Simulation summary

Q: What does GGA-PBEsol give for Cs2Sn2Br2Cl3I (Amm2, no. 38)?
A: The formation enthalpy is -1.39 eV per atom.

Task: estimate the DFT-LDA result for MoAlB4 (Immm, no. 71) (remark: doubtful: it includes the strain energy of another functional's geometry).
Answer: formation enthalpy -0.25 eV per atom

Q: What does HSE give for MoAuAl (I4mm, no. 107) (remark: doubtful: it includes the strain energy of another functional's geometry)?
A: The formation enthalpy is -0.05 eV per atom.

Q: What does SG4 give for SrLa2Ag (P4mm, no. 99)?
A: The formation enthalpy is -0.05 eV per atom.

Q: What does PET-OMAD-S (machine-learned potential) give for InB4Sb5 (Imm2, no. 44)?
A: The formation enthalpy is 0.39 eV per atom.

Q: What does GGA-PBEsol give for Ga3AlPSb3 (Pmm2, no. 25)?
A: The formation enthalpy is -0.17 eV per atom.

Task: estimate the HSE result for WIn2BiO8 (Cmmm, no. 65).
Answer: formation enthalpy -1.55 eV per atom

Q: What does TM give for HfTi2In (P4/mmm, no. 123)?
A: The formation enthalpy is -0.17 eV per atom.